Within DFT-PBEsol, Pr2Zr2O5S2 (space group I4/mmm) (at 5 GPa) is found to have a volume of 16 Å³ per atom.

Within vdW-DF3-opt1, Al<sub>2</sub>In (space group I4/mmm, No. 139) is found to have a volume of 20 Å³ per atom.

ZnAuNi<sub>2</sub> (space group I4/mmm, No. 139) (-2.25% biaxial strain in the (001) plane) was studied in AM05, where its theoretical band gap equals 0.0 eV.

Mg2PbSe2Te (space group Cmc21) (on the lattice of Mg2CdSe2Te) was studied in hybrid DFT (HSE06), where its theoretical band gap equals 2.2 eV.

Within r²SCAN+D3(BJ), Al<sub>4</sub>S<sub>4</sub>BrClI<sub>2</sub> (space group P1, No. 1) is found to have a formation energy of -1.3 eV per atom.

Within DFT (r2SCAN), BiNb<sub>2</sub>N<sub>6</sub> (space group C2/m, No. 12) is found to have a mean distance from the N site to its first shell of neighbours of 2.070 Å.

Within SevenNet-l3i5 (machine-learned potential), NbSiC<sub>2</sub> (space group P3m1, No. 156) is found to have a shear modulus (Hill average) of 61.35 GPa, a Young's modulus (Hill average) of 165.5 GPa, an elastic constant C11 of 285.9 GPa, an elastic constant C12 of 117.9 GPa, an elastic constant C13 of 130.5 GPa and an elastic constant C33 of 318.4 GPa.

Ti<sub>2</sub>TaSe<sub>4</sub>Te<sub>2</sub> (space group P3m1, No. 156) (+1% biaxial strain in the (0001) plane) was studied in rev-vdW-DF2, where its energy relative to the unstrained cell equals 1.751 meV/atom and its mean in-plane stress, positive in tension equals 1.290 GPa.